Simulation summary

With PET-OMat-S (machine-learned potential), we obtain for Pb₄SSe₂Te in R3m, no. 160 a formation energy of -0.51 eV atom⁻¹.
With BLYP, we obtain for indium gallium aluminum antimonide (In₃Ga₂Al₂Sb₇) in R3m, no. 160 (remark: doubtful: it includes the strain energy of another functional's geometry) a formation energy of -0.22 eV atom⁻¹.